DFT results

crystal & case & method & remark & result \\
\hline
bare Ru(0001) & reaction Ru(acac)2(CO)2 → Ru(acac)2(CO)* + CO* (Ru(acac)2(CO)2 = bis(acetylacetonato)dicarbonylruthenium) at a full inhibitor layer of aniline (bound by aniline → C6H6N* + ½ H2; 1.9 per nm²), less one molecule per cell,, 1.57 nm² cell, gas at 10 Pa & transition-state theory on rev-vdW-DF2//r2SCAN+rVV10 & not checked against measurements; with estimated vibrations & log10 of the net rate per site in s⁻¹ at 150 °C, ignoring competing reactions 4.1; log10 of the net rate per site in s⁻¹ at 250 °C, ignoring competing reactions 4.1; log10 of the net rate per site in s⁻¹ at 350 °C, ignoring competing reactions 3.9 \\
amorphous Ta2O5 with 4.7 OH per 100 Å² of surface & reaction [C4H12NSi]* + Ru(tmm)(CO)3 → [C4H12NSi]Ru(tmm)(CO)2* + CO (Ru(tmm)(CO)3 = tricarbonyl(trimethylenemethane)ruthenium) at a full inhibitor layer of bis(dimethylamino)dimethylsilane (bound by SiMe2(NMe2)2 + H* → SiC4H12N* + C2H7N; 3.1 per nm²), 1.27 nm² supercell, gas pressure 10 Pa & transition-state theory on optB88-vdW//r2SCAN+rVV10 & not checked against measurements; an unconfirmed saddle; one patch of a glass that a learned potential made; the slab has a lower form; with estimated vibrations & log10 of the net rate per site in s⁻¹ at 150 °C, ignoring competing reactions -14.6; log10 of the net rate per site in s⁻¹ at 250 °C, ignoring competing reactions -11.9; log10 of the net rate per site in s⁻¹ at 350 °C, ignoring competing reactions -10.1 \\
TiN (100), bare & reaction MoF6 → MoF6* (between the inhibitors) at a full inhibitor layer of butanethiol (bound by BuSH → C4H9S* + ½ H2; 5.6 per nm²), less one molecule per cell,, 1.78 nm² supercell, gas pressure 10 Pa & transition-state theory on optB88-vdW//r2SCAN+rVV10 & not checked against measurements; from a constrained structure, not a true saddle; the adsorbed precursor is ionized, so this holds only at about one per cell; the inhibitors move aside, over an unknown barrier; the reference layer relaxed to a lower form; the top may be a constrained point on the way into the layer; with estimated vibrations & log10 of the net rate per site in s⁻¹ at 250 °C, ignoring competing reactions 4.2; log10 of the net rate per site in s⁻¹ at 400 °C, ignoring competing reactions 4.1; log10 of the net rate per site in s⁻¹ at 550 °C, ignoring competing reactions 3.8 \\
Si(100)-(2×1), with one H on each dimer atom & reaction PH3 → PH2* + H* (opening one of the surface's Si-Si bonds), 1.18 nm² cell, gas at 10 Pa & transition-state theory on rev-vdW-DF2//r2SCAN+rVV10 & this method missed its lab check on sticking probabilities; the product can fall back, so it assumes a further step that takes 1 s & log10 of the net rate per site in s⁻¹ at 150 °C, ignoring competing reactions -14.1; log10 of the net rate per site in s⁻¹ at 250 °C, ignoring competing reactions -11.1; log10 of the net rate per site in s⁻¹ at 350 °C, ignoring competing reactions -9.4; log10 of the net rate per site in s⁻¹ at 450 °C, ignoring competing reactions -9.2 \\
bare Mo(110) & reaction benzotriazole → C6H4N3* + H* (by N-H scission), 1.12 nm² cell, gas at 10 Pa & transition-state theory on r2SCAN+rVV10 & this method missed its lab check on sticking probabilities; with estimated vibrations & log10 of the net rate per site in s⁻¹ at 150 °C, ignoring competing reactions 2.5; log10 of the net rate per site in s⁻¹ at 250 °C, ignoring competing reactions 4.1; log10 of the net rate per site in s⁻¹ at 350 °C, ignoring competing reactions 4.3; log10 of the net rate per site in s⁻¹ at 450 °C, ignoring competing reactions 4.3 \\
clean Cu(111) & reaction acetone → C3H5O* + H* (by C-H scission), 0.88 nm² supercell, gas pressure 10 Pa & transition-state theory on rev-vdW-DF2//r2SCAN+rVV10 & this method missed its lab check on sticking probabilities; assumes that the H is carried off & log10 of the net rate per site in s⁻¹ at 150 °C, ignoring competing reactions -5.6; log10 of the net rate per site in s⁻¹ at 250 °C, ignoring competing reactions -4.6; log10 of the net rate per site in s⁻¹ at 350 °C, ignoring competing reactions -3.8; log10 of the net rate per site in s⁻¹ at 450 °C, ignoring competing reactions -3.2 \\
Cu native-oxide surrogate, Cu2O(100) with 5.6 bridging OH per square nanometer & reaction C2H3O2* + H2 → AcOH + H* at a full inhibitor layer of acetic acid (bound by AcOH + OH* → C2H3O2* + H2O; 5.6 per nm²), 1.43 nm² supercell, gas pressure 10 Pa & transition-state theory on rev-vdW-DF2//r2SCAN+rVV10 & r2SCAN+rVV10 missed its lab check on layers' densities and losses; a lower path may exist; the reference surface relaxed to a lower form & log10 of the net rate per site in s⁻¹ at 150 °C, ignoring competing reactions -7.9; log10 of the net rate per site in s⁻¹ at 250 °C, ignoring competing reactions -5.9; log10 of the net rate per site in s⁻¹ at 350 °C, ignoring competing reactions -4.6; log10 of the net rate per site in s⁻¹ at 450 °C, ignoring competing reactions -3.6 \\
amorphous Si3N4, surface groups: 4.3 NH2/nm² + 4.3 NH/nm² & reaction N-H* + AlH3(NMe3) → N-AlH2(NMe3)* + H2 (AlH3(NMe3) = trihydrido(trimethylamine)aluminium), 1.16 nm² supercell, gas pressure 10 Pa & transition-state theory on r2SCAN+rVV10 & this method missed its lab check on sticking probabilities; its edge-sharing tetrahedra may be unusually reactive; one patch of a glass that a learned potential made; the slab has a lower form; with estimated vibrations & log10 of the net rate per site in s⁻¹ at 150 °C, ignoring competing reactions -0.7; log10 of the net rate per site in s⁻¹ at 250 °C, ignoring competing reactions -0.5; log10 of the net rate per site in s⁻¹ at 350 °C, ignoring competing reactions -0.3; log10 of the net rate per site in s⁻¹ at 450 °C, ignoring competing reactions -0.2 \\
bare Co(0001) & reaction HfCp(NMe2)3 → Hf(NMe2)3* + C5H5* (HfCp(NMe2)3 = (cyclopentadienyl)tris(dimethylamido)hafnium), 0.84 nm² cell, gas at 10 Pa & transition-state theory on r2SCAN+rVV10 & this method missed its lab check on sticking probabilities; crowded by its periodic images; from a constrained structure, not a true saddle; with estimated vibrations & log10 of the net rate per site in s⁻¹ at 150 °C, ignoring competing reactions 4.1; log10 of the net rate per site in s⁻¹ at 250 °C, ignoring competing reactions 4.1; log10 of the net rate per site in s⁻¹ at 350 °C, ignoring competing reactions 4.0; log10 of the net rate per site in s⁻¹ at 450 °C, ignoring competing reactions 3.6 \\
amorphous SiO2 with 4.1 OH per 100 Å² of surface & reaction RuCpEt(CO)2 → Ru(C5H5)Et(CO)* + CO (RuCpEt(CO)2 = dicarbonyl(cyclopentadienyl)(ethyl)ruthenium), 1.45 nm² supercell, gas pressure 10 Pa & transition-state theory on ωB97M-V//r2SCAN+rVV10 & r2SCAN+rVV10 missed its lab check on sticking probabilities; one patch of a glass that a learned potential made; the slab has a lower form; with estimated vibrations & log10 of the net rate per site in s⁻¹ at 150 °C, ignoring competing reactions -14.2; log10 of the net rate per site in s⁻¹ at 250 °C, ignoring competing reactions -11.7; log10 of the net rate per site in s⁻¹ at 350 °C, ignoring competing reactions -10.0; log10 of the net rate per site in s⁻¹ at 450 °C, ignoring competing reactions -8.7 \\
bare Pt(111) & reaction HfCl4 → HfCl3* + Cl* at a full inhibitor layer of acetic acid (bound by AcOH → C2H3O2* + ½ H2; 7.2 per nm²), 1.67 nm² cell, gas at 10 Pa & transition-state theory on optB88-vdW//r2SCAN+rVV10 & not checked against measurements; a higher saddle may lie on the way; from a constrained structure, not a true saddle; includes a rearrangement of the surface; the inhibitors move aside, over an unknown barrier; the top may be a constrained point on the way into the layer; with estimated vibrations & log10 of the net rate per site in s⁻¹ at 150 °C, ignoring competing reactions -3.0; log10 of the net rate per site in s⁻¹ at 250 °C, ignoring competing reactions -2.5; log10 of the net rate per site in s⁻¹ at 350 °C, ignoring competing reactions -2.2 \\
hydroxylated m-ZrO2(-111) surface (4.5 bridging OH/nm²) & reaction butanal → C4H8O* (in which its C bonds to the surface's O), 1.33 nm² supercell, gas pressure 10 Pa & transition-state theory on rev-vdW-DF2//r2SCAN+rVV10 & this method missed its lab check on sticking probabilities; a higher saddle may lie on the way; includes a rearrangement of the surface; no saddle was found; the product can fall back, so it assumes a further step that takes 1 s & log10 of the net rate per site in s⁻¹ at 150 °C, ignoring competing reactions -1.7; log10 of the net rate per site in s⁻¹ at 250 °C, ignoring competing reactions -4.2; log10 of the net rate per site in s⁻¹ at 350 °C, ignoring competing reactions -5.8; log10 of the net rate per site in s⁻¹ at 450 °C, ignoring competing reactions -7.0 \\
amorphous HfO2 with 6.7 OH per 100 Å² of surface & reaction [C4H9S]* + Hf(MeCp)2Me(OMe) → Me* + [C4H9S]Hf(MeCp)2(OMe) (Hf(MeCp)2Me(OMe) = methoxo(methyl)bis(methylcyclopentadienyl)hafnium) at a full inhibitor layer of butanethiol (bound by BuSH + OH* → C4H9S* + H2O; 3.3 per nm²), 1.19 nm² supercell, gas pressure 10 Pa & transition-state theory on r2SCAN+rVV10 & not checked against measurements; one patch of a glass that a learned potential made; with estimated vibrations & log10 of the net rate per site in s⁻¹ at 150 °C, ignoring competing reactions -12.9; log10 of the net rate per site in s⁻¹ at 250 °C, ignoring competing reactions -11.3; log10 of the net rate per site in s⁻¹ at 350 °C, ignoring competing reactions -10.2 \\
amorphous Al2O3 with 7.2 OH per 100 Å² of surface & reaction O-H* + AsH3 → O-AsH2* + H2, 1.11 nm² supercell, gas pressure 10 Pa & transition-state theory on optB88-vdW//r2SCAN+rVV10 & r2SCAN+rVV10 missed its lab check on sticking probabilities; a lower path may exist; a product has no bond to the surface, and might desorb; includes a surface proton's move; one patch of a glass that a learned potential made; the slab has a lower form & log10 of the net rate per site in s⁻¹ at 150 °C, ignoring competing reactions -15.5; log10 of the net rate per site in s⁻¹ at 250 °C, ignoring competing reactions -12.5; log10 of the net rate per site in s⁻¹ at 350 °C, ignoring competing reactions -10.5; log10 of the net rate per site in s⁻¹ at 450 °C, ignoring competing reactions -8.9 \\
amorphous TiO2 with 4.1 OH per 100 Å² of surface & reaction HfI4 → HfI3* + I*, 1.46 nm² supercell, gas pressure 10 Pa & transition-state theory on ωB97M-V//r2SCAN+rVV10 & r2SCAN+rVV10 missed its lab check on sticking probabilities; one patch of a glass that a learned potential made; other bonds change too; the product can fall back, so it assumes a further step that takes 1 s; with estimated vibrations & log10 of the net rate per site in s⁻¹ at 150 °C, ignoring competing reactions -8.7; log10 of the net rate per site in s⁻¹ at 250 °C, ignoring competing reactions -7.1; log10 of the net rate per site in s⁻¹ at 350 °C, ignoring competing reactions -6.1; log10 of the net rate per site in s⁻¹ at 450 °C, ignoring competing reactions -5.4 \\
clean W(110) & reaction Ru(tmm)(CO)3 → C7H5O3Ru* + H* (by C-H scission; Ru(tmm)(CO)3 = tricarbonyl(trimethylenemethane)ruthenium) at a full inhibitor layer of butanethiol (bound by BuSH → C4H9* + S* + ½ H2; 2.7 per nm²), less one molecule per cell,, 1.48 nm² supercell, gas pressure 10 Pa & transition-state theory on optB88-vdW//r2SCAN+rVV10 & not checked against measurements; a lower path may exist; from a constrained structure, not a true saddle; no path to this product was searched; other bonds change too; the inhibitors move aside, over an unknown barrier; the top may be a constrained point on the way into the layer; with estimated vibrations & log10 of the net rate per site in s⁻¹ at 150 °C, ignoring competing reactions -14.4; log10 of the net rate per site in s⁻¹ at 250 °C, ignoring competing reactions -9.1; log10 of the net rate per site in s⁻¹ at 350 °C, ignoring competing reactions -5.5 \\